Calculated properties

Oxygen-site boron (B_O) in rock-salt MgO was studied in r2SCAN meta-GGA (remark: the spin is unsure), where its local moment on the B atom (charge +4, in its PAW sphere) equals 0.00 μB.
an In atom inserted into amorphous HfO₂ (cell average, taking the minimum-energy configuration from each cell) was studied in DD-PBE0 on r²SCAN geometries (remark: not checked against measurements; a learned potential made the glass; charge or spin leaves the guest in some cells), where its transition level above valence band (+1/0) equals 4.77 eV.